DFT results

Zr7Te in Fm-3m, No. 225 by r2SCAN => ε″ (interband, 0.5 eV) 97, ε″ (interband, 0.75 eV) 63, ε″ (interband, 1 eV) 30, ε″ (interband, 1.25 eV) 21, ε″ (interband, 1.5 eV) 26, ε″ (interband, 2 eV) 20
Sc2ZrAl in I4/mmm, No. 139 by r2SCAN => ε″ (interband, 3 eV) 13, ε″ (interband, 5 eV) 5.4
MnPd7 in Fm-3m, No. 225 by r2SCAN => ε″ (interband, 0.5 eV) 62, ε″ (interband, 0.75 eV) 53, ε″ (interband, 1 eV) 40, ε″ (interband, 1.25 eV) 29, ε″ (interband, 1.5 eV) 22, ε″ (interband, 2 eV) 14
YAl4Sn in F-43m by r2SCAN => ε″ (interband, 0.5 eV) 112, ε″ (interband, 0.75 eV) 61, ε″ (interband, 1 eV) 64, ε″ (interband, 1.25 eV) 78, ε″ (interband, 1.5 eV) 58, ε″ (interband, 2 eV) 25
GdSb in Fm-3m by r2SCAN+rVV10 => ε″ (interband, 3 eV) 10, ε″ (interband, 5 eV) 10
YAsSe in I4/mmm, No. 139 by r2SCAN => ε″ (interband, 0.5 eV) 3.1, ε″ (interband, 0.75 eV) 4.6, ε″ (interband, 1 eV) 13, ε″ (interband, 1.25 eV) 7.8, ε″ (interband, 1.5 eV) 5.5, ε″ (interband, 2 eV) 4.0
ZrNb2Ga2 in P4/mbm by r2SCAN => ε″ (interband, 0.5 eV) 34, ε″ (interband, 0.75 eV) 28, ε″ (interband, 1 eV) 25, ε″ (interband, 1.25 eV) 25, ε″ (interband, 1.5 eV) 19, ε″ (interband, 2 eV) 17
CaScAgIn in F-43m by r2SCAN => ε″ (interband, 3 eV) 9.6, ε″ (interband, 5 eV) 7.1